C2 Si7 Sn1 (Imm2); AM05 (remark: doubtful: it includes the strain energy of another functional's geometry); enthalpy of formation 0.20 eV per atom
Ag2 Bi1 I6 In1 (R3); HSE06; enthalpy of formation -0.52 eV per atom
Cu3 In2 Pd2 (C2/m); PBEsol; enthalpy of formation -0.22 eV per atom
Cu1 Ir2 Ti3 (P-3m1); MACE-MPA-0 (machine-learned potential); enthalpy of formation -0.63 eV per atom